Task: estimate the HSE06 result for KB2PO6 (Cc).
Answer: calculated band gap 8.22 eV

Q: What does HSE06 give for SnBaSiS4 (P2_1, monoclinic)?
A: The calculated band gap is 2.80 eV.

Q: What does HSE06 give for AuI2Br (P21/c)?
A: The calculated band gap is 1.00 eV.

Q: What does DD-r2SCANH with spin-orbit coupling give for Na2CaSbH (P4/mmm)?
A: The calculated band gap is 1.37 eV.

Task: estimate the r2SCAN+D4 result for C2NCl5 (P21/m).
Answer: calculated band gap 4.04 eV

Q: What does GW (G0W0 from r2SCAN) give for PtI3Cl (Cc, monoclinic) (start: r²SCAN)?
A: The calculated band gap is 1.42 eV.

Q: What does HSE06 with spin-orbit coupling give for AcNaCs2I6 (R-3, rhombohedral)?
A: The calculated band gap is 4.46 eV.

Task: estimate the r2SCAN result for Ti2CrLiO6 (R3, rhombohedral).
Answer: calculated band gap 2.12 eV